Computed values

Calculations on the gas-phase reaction AsH2(SMe) → AsH + MeSH with CCSD(T)//PBE0-D3(BJ) (remark: not checked against measurements) yield a reaction enthalpy at 298 K of 164.6 kJ/mol.
Calculations on the bimolecular gas-phase abstraction step H + SiH₂I₂ → SiHI₂ + H₂ with ωB97M-V//ωB97X-D3(BJ) yield an enthalpy of reaction at 298 K of -64.4 kJ/mol, a free enthalpy of reaction ΔrG at 100 °C and 1 bar of -73.8 kJ/mol, a free enthalpy of reaction ΔrG at 200 °C and 1 bar of -76.4 kJ/mol, a free enthalpy of reaction ΔrG at 300 °C and 1 bar of -78.9 kJ/mol and a free enthalpy of reaction ΔrG at 400 °C and 1 bar of -81.3 kJ/mol.
Calculations on the gas-phase reaction Co(CH2CHCH2)(CO)3 → Co(CH2CHCH2)(CO)2 + CO with ωB97M-V//PBE0-D3(BJ) (remark: this method missed its lab check) yield a reaction enthalpy at 298 K of 85.2 kJ/mol.
Calculations on the insertion channel of the gas-phase SiCl₂ + In(CH₃)₃ reaction leading to In(SiCl₂CH₃)(CH₃)₂ with r²SCAN-D4//ωB97X-D3(BJ) yield an enthalpy of reaction at 298 K of -213.8 kJ/mol.
Calculations on gas-phase abstraction from CoCl₂ by SiH₃ to form CoCl and SiH₃Cl with CCSD(T)//ωB97X-D3(BJ) (remark: the same calculation in ωB97M-V missed its lab check on transition metals' reaction enthalpies; a large T1 diagnostic) yield an enthalpy of reaction at 298 K of -35.1 kJ/mol.
With PBE0-D3(BJ)//ωB97X-D3(BJ), we obtain for the gas-phase oxidative-addition pathway from Ru(CO)₃ + SiH₄ to RuH(SiH₃)(CO)₃ (remark: the same calculation in ωB97M-V missed its lab check on transition metals' reaction enthalpies) an enthalpy of reaction at 298 K of -162.5 kJ/mol.
Calculations on the gas-phase oxidative-addition pathway from Pt(CH₂CHCH₂)₂ + H₂ to PtH₂(CH₂CHCH₂)₂ with PW6B95-D3(BJ)//ωB97X-D3(BJ) (remark: the same calculation in ωB97M-V missed its lab check on transition metals' reaction enthalpies) yield an enthalpy of reaction at 298 K of 46.5 kJ/mol.
Calculations on the gas-phase reaction CF2CCHCCF → CFCCHCCF + F with ωB97M(2)//PBE0-D3(BJ) (remark: not checked against measurements) yield a reaction enthalpy at 298 K of 455.3 kJ/mol.
With ωB97M-V//PBE0-D3(BJ), we obtain for the gas-phase reaction Al(N(CH3)2)Cl2 → AlCl2 + N(CH3)2 (remark: not checked against measurements) a reaction enthalpy at 298 K of 394.6 kJ/mol.
With r²SCAN+rVV10//PBE0-D3(BJ), we obtain for the gas-phase reaction Al(CH3)Br2 → AlBr + CH3Br (remark: not checked against measurements) a reaction enthalpy at 298 K of 302.8 kJ/mol.
Calculations on the gas-phase reaction Al(CH3CH(CH2)CH3)2I → Al(CH3CH(CH2)CH3)(CH3)I + CH3CHCH2 with ωB97M-V//PBE0-D3(BJ) (remark: not checked against measurements) yield a reaction enthalpy at 298 K of 81.8 kJ/mol.
Calculations on the gas-phase reaction Sn(OiPr)4 → Sn(OH)(OiPr)3 + propene with r²SCAN-D4//PBE0-D3(BJ) (remark: not checked against measurements) yield a reaction enthalpy at 298 K of 67.4 kJ/mol.
With r²SCAN-D4//PBE0-D3(BJ), we obtain for the gas-phase reaction Sn(NEt2)2 → Sn(NHEt)(NEt2) + C2H4 (remark: not checked against measurements) a reaction enthalpy at 298 K of 65.0 kJ/mol.
With rev-vdW-DF2//PBE0-D3(BJ), we obtain for the gas-phase reaction Zr(CH3)2Cp2 → Zr(CH3)2Cp + Cp (remark: not checked against measurements) a reaction enthalpy at 298 K of 415.8 kJ/mol.
With r²SCAN-D4//ωB97X-D3(BJ), we obtain for the gas-phase reaction Hf(N(CH3)2)3Cp + Si(OH)(NH2)3 → Hf(OSi(NH2)3)(N(CH3)2)2Cp + HN(CH3)2 (second reactant: a molecular model of a silanol on nitride; surface modeled: silicon nitride) (remark: not checked against measurements) an enthalpy of reaction at 298 K of -92.6 kJ/mol.
With PW6B95-D3(BJ)//ωB97X-D3(BJ), we obtain for the gas-phase abstraction Si(CH3)3(N(CH3)2) + CH3 → Si(CH3)3(N(CH2)(CH3)) + CH4 an enthalpy of reaction at 298 K of -67.6 kJ/mol.
Calculations on the gas-phase reaction Rh(MeCp)(C2H4)2 + H2 → RhH(C2H4)2 + MeCpH with ωB97M-V//PBE0-D3(BJ) (remark: not checked against measurements) yield a reaction enthalpy at 298 K of 168.5 kJ/mol, a ΔG_rxn at 298 K and 1 bar of 145 kJ/mol, a ΔG_rxn at 500 K and 1 bar of 129 kJ/mol and a ΔG_rxn at 700 K and 1 bar of 115 kJ/mol.
With ωB97M-V//PBE0-D3(BJ), we obtain for the gas-phase reaction SiH3(NEt2) → SiH2 + HNEt2 (remark: not checked against measurements) a reaction enthalpy at 298 K of 262.3 kJ/mol, a ΔG_rxn at 298 K and 1 bar of 217 kJ/mol, a ΔG_rxn at 500 K and 1 bar of 185 kJ/mol and a ΔG_rxn at 700 K and 1 bar of 153 kJ/mol.
With r²SCAN+rVV10//PBE0-D3(BJ), we obtain for the gas-phase reaction Ir(Me-amd)(CO)2 → Ir(Me-amd)(CO) + CO (Me-amd: N,N'-dimethylacetamidinate) (remark: not checked against measurements) a reaction enthalpy at 298 K of 301.1 kJ/mol.
Calculations on the gas-phase reaction CrO2Cl2 + H2O → CrO2Cl(OH) + HCl with ωB97M-V//PBE0-D3(BJ) (remark: not checked against measurements) yield a reaction enthalpy at 298 K of 14.7 kJ/mol, a ΔG_rxn at 298 K and 1 bar of 14 kJ/mol, a ΔG_rxn at 500 K and 1 bar of 13 kJ/mol and a ΔG_rxn at 700 K and 1 bar of 11 kJ/mol.
Calculations on the gas-phase ligand exchange MoF6 + Al(CH3)2Cl → MoClF5 + Al(CH3)2F with r²SCAN-D4//ωB97X-D3(BJ) (remark: not checked against measurements) yield an enthalpy of reaction at 298 K of 5.6 kJ/mol.
With r²SCAN-D4//ωB97X-D3(BJ), we obtain for the gas-phase addition WO2Cl2 + NH3 → W(NH2O)(OH)Cl2 (remark: not checked against measurements; strong spin-orbit coupling is left out) an enthalpy of reaction at 298 K of 296.9 kJ/mol.
Calculations on the gas-phase reaction Ru(CH2CHCH2)2(cod) → Ru(cyclo[CH2CH2CHCHCH2CHCHCH])(CH2CHCH2) + CH3CHCH2 (cod: 1,5-cyclooctadiene) with rev-vdW-DF2//PBE0-D3(BJ) (remark: not checked against measurements) yield a reaction enthalpy at 298 K of 124.4 kJ/mol.
With CCSD(T)//PBE0-D3(BJ), we obtain for the gas-phase reaction Al(EtCp) → Al(CH3) + cyclo[C(CH2)CHCHCHCH] (remark: not checked against measurements) a reaction enthalpy at 298 K of 243.8 kJ/mol.